Computed values

At the PET-OMAD-S (machine-learned potential) level, TaWN (P3m1, No. 156) shows a shear modulus (VRH average) of 86.79 GPa, a modulus of elasticity (Hill average) of 237.6 GPa, a C11 of 398.2 GPa, a C12 of 211.6 GPa, a C13 of 271.3 GPa and a C33 of 435.8 GPa.
At the MACE-MPA-0 (machine-learned potential) level, Sc$_2$Au$_6$In (C2/m, No. 12) shows a shear modulus (VRH average) of 24.41 GPa, a modulus of elasticity (Hill average) of 68.02 GPa, a Poisson's ratio (Hill) of 0.393, a polycrystalline longitudinal elastic wave velocity v$_l$ of 3.214 km s⁻¹, an aggregate shear-wave velocity V$_S$ of 1.349 km s⁻¹ and a Debye temperature (elastic) of 170.0 K.
At the MACE-MPA-0 (machine-learned potential) level, K$_2$Li$_2$RhO$_4$ (C2/m, No. 12) shows a shear modulus (VRH average) of 32.69 GPa, a modulus of elasticity (Hill average) of 83.22 GPa and a Poisson's ratio (Hill) of 0.273.
According to SevenNet-0 (machine-learned potential), Pd$_5$Cd (C2/m, No. 12) has a shear modulus (VRH average) of 28.04 GPa, a modulus of elasticity (Hill average) of 78.96 GPa, a Poisson's ratio (Hill) of 0.408, a polycrystalline longitudinal elastic wave velocity v$_l$ of 4.041 km s⁻¹, an aggregate shear-wave velocity V$_S$ of 1.593 km s⁻¹ and a Debye temperature (elastic) of 212.7 K.
At the SevenNet-0 (machine-learned potential) level, Ta$_4$Al$_2$CN (P$\bar{3}$m1, No. 164) shows a shear modulus (VRH average) of 59.64 GPa, a modulus of elasticity (Hill average) of 163.7 GPa, a C11 of 274.0 GPa, a C12 of 159.3 GPa, a C13 of 186.0 GPa and a C33 of 337.0 GPa.
According to SevenNet-l3i5+D3(BJ) (machine-learned potential), SrCa$_3$Cu$_2$Sb$_2$ (P$\bar{4}$m2, No. 115) has a shear modulus (VRH average) of 13.84 GPa, a modulus of elasticity (Hill average) of 37.84 GPa, a highest phonon frequency at q = 0 for the cell used in the calculation of 194.9 1/cm, a ΔE$_{mix}$ vs. Fm$\bar{3}$m Sr$_2$CuSb and Fm$\bar{3}$m Ca$_2$CuSb of 8.932 meV atom⁻¹, a Poisson's ratio (Hill) of 0.367 and a polycrystalline longitudinal elastic wave velocity v$_l$ of 3.745 km s⁻¹.
At the SevenNet-l3i5 (machine-learned potential) level, Cu3AgZn2Si2Te8 (C2) shows a shear modulus (VRH average) of 18.75 GPa, a modulus of elasticity (Hill average) of 49.41 GPa, a highest phonon frequency at q = 0 for the cell used in the calculation of 324.1 1/cm, a ΔE$_{mix}$ vs. I$\bar{4}$2m Cu$_2$ZnSiTe$_4$ and I$\bar{4}$2m Ag$_2$ZnSiTe$_4$ of 4.798 meV atom⁻¹, a Poisson's ratio (Hill) of 0.317 and a polycrystalline longitudinal elastic wave velocity v$_l$ of 3.542 km s⁻¹.
According to SevenNet-0 (machine-learned potential), V2MnNi3Ga2 (Pn-3m) has a shear modulus (VRH average) of 8.40 GPa, a modulus of elasticity (Hill average) of 24.78 GPa, a highest phonon frequency at q = 0 for the cell used in the calculation of 222.9 1/cm, a ΔE$_{mix}$ vs. Fm$\bar{3}$m VMn$_2$Ga and Fm$\bar{3}$m VNi$_2$Ga of -18.41 meV atom⁻¹, a Poisson's ratio (Hill) of 0.475 and a polycrystalline longitudinal elastic wave velocity v$_l$ of 4.652 km s⁻¹.
According to PET-OMat-S (machine-learned potential), Mg$_2$Pb$_3$GeSn$_2$Se$_8$ (C2/m, No. 12) has a shear modulus (VRH average) of 26.00 GPa, a modulus of elasticity (Hill average) of 66.55 GPa, a highest phonon frequency at q = 0 for the cell used in the calculation of 178.0 1/cm, a ΔE$_{mix}$ vs. Cmmm MgPb$_2$SnSe$_4$ and Cmmm MgGe$_2$SnSe$_4$ of 1.502 meV atom⁻¹, a Poisson's ratio (Hill) of 0.280 and a polycrystalline longitudinal elastic wave velocity v$_l$ of 3.671 km s⁻¹.
At the PET-OMat-S (machine-learned potential) level, Hf$_4$Zn$_2$In$_5$ (P2/m, No. 10) shows a shear modulus (VRH average) of 48.38 GPa, a modulus of elasticity (Hill average) of 123.2 GPa, a highest phonon frequency at q = 0 for the cell used in the calculation of 196.7 1/cm, a Poisson's ratio (Hill) of 0.274, a polycrystalline longitudinal elastic wave velocity v$_l$ of 3.885 km s⁻¹ and an aggregate shear-wave velocity V$_S$ of 2.168 km s⁻¹.
According to MACE-MPA-0+D3(BJ) (machine-learned potential), Hf3ZrCl8 (Cm) (remark: doubtful: it relaxed to a cell whose proportions differ from the given one's by over 8%) has a shear modulus (VRH average) of 19.25 GPa, a modulus of elasticity (Hill average) of 49.88 GPa, a highest phonon frequency at q = 0 for the cell used in the calculation of 284.1 1/cm, a ΔE$_{mix}$ vs. Fmm2 ZrCl$_2$ and Fmm2 HfCl$_2$ of -2.956 meV atom⁻¹ and a Poisson's ratio (Hill) of 0.296.
According to SevenNet-0+D3(BJ) (machine-learned potential), calcium titanate-type MgAl$_2$O$_4$ has a shear modulus (VRH average) of 116.1 GPa, a modulus of elasticity (Hill average) of 293.6 GPa, a Poisson's ratio (Hill) of 0.265, a polycrystalline longitudinal elastic wave velocity v$_l$ of 9.614 km s⁻¹, an aggregate shear-wave velocity V$_S$ of 5.439 km s⁻¹ and a Debye temperature (elastic) of 879.0 K. In the lab, MgAl2O4 (Fd-3m) shows a Poisson's ratio of 0.28 (300 K, isotropic aggregate average, from elastic constants), a transverse speed of sound of 5.5 km/s (300 K, isotropic average from single-crystal moduli) and a Debye temperature of 863 K (298 K, from elastic constants). In the lab, MgAl2O4 (cubic, Fd-3m) shows a shear modulus of 107 GPa (polycrystal, 293 K). In the lab, MgAl2O4 (spinel, Fd-3m) shows a Young's modulus of 238 GPa (ceramic, 5% porosity) and a longitudinal speed of sound of 9.956 km/s (single crystal, 298 K, natural ordered spinel, isotropic average from single-crystal elastic constants, resonant ultrasound).
At the LDA level, Ga$_5$AlP$_5$Sb (Pmm2, No. 25) shows a shear modulus (VRH average) of 49.59 GPa, a modulus of elasticity (Hill average) of 123.9 GPa, a Poisson's ratio (Hill) of 0.249 and a Vickers hardness predicted by an empirical model of 7.488 GPa.
At the PET-MAD-S 1.6 (machine-learned potential) level, Y$_2$RhPd (I4/mmm, No. 139) shows a shear modulus (VRH average) of 33.68 GPa, a modulus of elasticity (Hill average) of 89.80 GPa, a C11 of 132.6 GPa, a C12 of 75.69 GPa, a C13 of 60.79 GPa and a C33 of 147.6 GPa.
According to rVV10, Mo$_2$STe$_3$ (Pmn2$_1$, No. 31) has a shear modulus (VRH average) of 27.22 GPa, a modulus of elasticity (Hill average) of 67.10 GPa and a Poisson's ratio (Hill) of 0.233.
According to MACE-MPA-0+D3(BJ) (machine-learned potential), W$_2$S$_3$Se (P2/m, No. 10) has a shear modulus (VRH average) of 37.83 GPa, a modulus of elasticity (Hill average) of 95.06 GPa and a Poisson's ratio (Hill) of 0.257.
According to MACE-MPA-0 (machine-learned potential), Ta2TiNb3Mo10 (Amm2) has a shear modulus (VRH average) of 79.53 GPa, a modulus of elasticity (Hill average) of 217.0 GPa, a highest phonon frequency at q = 0 for the cell used in the calculation of 259.7 1/cm, a ΔE$_{mix}$ vs. I4/mmm TaNb$_2$Mo$_5$ and I4/mmm TaTi$_2$Mo$_5$ of -2.946 meV atom⁻¹, a Poisson's ratio (Hill) of 0.364 and a polycrystalline longitudinal elastic wave velocity v$_l$ of 5.990 km s⁻¹.
According to PET-MAD-S 1.6 (machine-learned potential), SrGa2Al (Pnma) has a shear modulus (VRH average) of 38.95 GPa, a modulus of elasticity (Hill average) of 93.15 GPa, a Poisson's ratio (Hill) of 0.196, a polycrystalline longitudinal elastic wave velocity v$_l$ of 4.714 km s⁻¹, an aggregate shear-wave velocity V$_S$ of 2.899 km s⁻¹ and a Debye temperature (elastic) of 336.1 K.
At the MEAM (force field) level, CoNi$_3$ (P4/mmm, No. 123) shows a shear modulus (VRH average) of 94.45 GPa, a modulus of elasticity (Hill average) of 244.4 GPa, a C11 of 343.8 GPa, a C12 of 93.50 GPa, a C13 of 157.2 GPa and a C33 of 276.5 GPa.
According to EAM (force field), FeCoPd$_4$ (P4/mmm, No. 123) has a shear modulus (VRH average) of 58.40 GPa, a modulus of elasticity (Hill average) of 159.0 GPa, a C11 of 286.5 GPa, a C12 of 122.5 GPa, a C13 of 169.9 GPa and a C33 of 222.4 GPa.
According to PET-MAD-S 1.6 (machine-learned potential), SrInAlGe$_2$ (P3m1, No. 156) has a shear modulus (VRH average) of 33.63 GPa, a modulus of elasticity (Hill average) of 82.81 GPa, a C11 of 102.2 GPa, a C12 of 25.89 GPa, a C13 of 29.94 GPa and a C33 of 86.96 GPa.
According to MACE-MPA-0+D3(BJ) (machine-learned potential), In$_2$Ga$_4$Te$_3$Se$_3$ (Cm, No. 8) has a shear modulus (VRH average) of 14.34 GPa, a modulus of elasticity (Hill average) of 36.48 GPa and a Poisson's ratio (Hill) of 0.272.
At the SevenNet-l3i5+D3(BJ) (machine-learned potential) level, Rb2PtC6N6 (P-31m) shows a shear modulus (VRH average) of 4.85 GPa, a modulus of elasticity (Hill average) of 13.20 GPa, a C11 of 21.06 GPa, a C12 of 12.75 GPa, a C13 of 14.45 GPa and a C33 of 18.23 GPa.
At the PBEsol level, B3 MgSe shows a shear modulus (VRH average) of 15.04 GPa, a modulus of elasticity (Hill average) of 40.86 GPa, a C11 of 59.10 GPa, a C12 of 42.54 GPa, a C44 of 22.42 GPa and a Poisson's ratio (Hill) of 0.358.
At the EAM (force field) level, Ti2Ni2Al (P4/mbm) shows a shear modulus (VRH average) of 21.19 GPa, a modulus of elasticity (Hill average) of 58.98 GPa, a C11 of 104.7 GPa, a C12 of 75.78 GPa, a C13 of 89.53 GPa and a C33 of 97.47 GPa.
At the MEAM (force field) level, MnFe$_2$Ni (I4/mmm, No. 139) shows a shear modulus (VRH average) of 47.44 GPa, a modulus of elasticity (Hill average) of 129.3 GPa, a C11 of 194.5 GPa, a C12 of 146.1 GPa, a C13 of 138.3 GPa and a C33 of 182.4 GPa.
According to MACE-MPA-0 (machine-learned potential), CrIr2Ru3 (Amm2) has a shear modulus (VRH average) of 191.4 GPa, a modulus of elasticity (Hill average) of 484.6 GPa, a highest phonon frequency at q = 0 for the cell used in the calculation of 256.3 1/cm, a ΔE$_{mix}$ vs. Amm2 CrRu$_5$ and Amm2 CrIr$_5$ of -42.44 meV atom⁻¹, a Poisson's ratio (Hill) of 0.266 and a polycrystalline longitudinal elastic wave velocity v$_l$ of 6.368 km s⁻¹.
According to PET-MAD-S 1.6+D3(BJ) (machine-learned potential), ScInAl$_6$N$_8$ (C2/m, No. 12) has a shear modulus (VRH average) of 181.0 GPa, a modulus of elasticity (Hill average) of 436.8 GPa and a Poisson's ratio (Hill) of 0.207.
At the SevenNet-0 (machine-learned potential) level, Mg$_2$TaN$_3$ (C2/c, No. 15) shows a shear modulus (VRH average) of 65.44 GPa, a modulus of elasticity (Hill average) of 170.2 GPa, a Poisson's ratio (Hill) of 0.301, a polycrystalline longitudinal elastic wave velocity v$_l$ of 6.194 km s⁻¹, an aggregate shear-wave velocity V$_S$ of 3.307 km s⁻¹ and a Debye temperature (elastic) of 473.1 K.
According to EAM (force field), Ti$_3$W$_4$ (R$\bar{3}$m, No. 166) has a shear modulus (VRH average) of 88.41 GPa, a modulus of elasticity (Hill average) of 228.7 GPa, a C11 of 334.3 GPa, a C12 of 132.8 GPa, a C13 of 102.0 GPa and a C33 of 320.1 GPa.
According to PET-OMat-S (machine-learned potential), MnPd$_4$ (I4/m, No. 87) (remark: not the ground state) has a shear modulus (VRH average) of 47.84 GPa, a modulus of elasticity (Hill average) of 127.2 GPa, a C11 of 171.7 GPa, a C12 of 81.46 GPa, a C13 of 111.1 GPa and a C33 of 174.7 GPa.
According to PBEsol, FrYPo$_2$ (P6$_3$/mmc, No. 194) has a shear modulus (VRH average) of 14.60 GPa, a modulus of elasticity (Hill average) of 36.97 GPa, a C11 of 40.86 GPa and a C12 of 16.79 GPa.